Computed values

BaPt4Mg [F-43m] was studied in PET-OMat-S (machine-learned potential), where its bulk modulus equals 120 GPa. Within PET-MAD-S 1.6 (machine-learned potential), tetragonal AgAl$_3$Sb$_2$Te$_2$ [P$\bar{4}$m2, #115] is found to have a volume of 30.2 Å³ per atom. Within HSE, B2 PdAl [Pm-3m] (+1.12% shear strain between [110] and [001]) is found to have a lowest optical phonon at the zone centre (negative if imaginary) of 221.8 cm⁻¹. Within GGA-PBEsol, rhombohedral Cd$_3$PbSe$_4$ [R3m, #160] is found to have a calculated smallest direct gap of 1.034 eV.